* corundum-type gallium sesquioxide, nickel interstitial (Ni_i), charge +2, 2 unpaired electrons: DFT (PBEsol) Ni–O distance to the 6 nearest O neighbors 2.02 Å, Ni–O bond-stretching force constant (6 nearest O neighbours) 5.1 eV/Å², Ni–Ga distance to the 2 nearest Ga neighbors 2.31 Å, Ni–Ga bond-stretching force constant (2 nearest Ga neighbours) 8.0 eV/Å²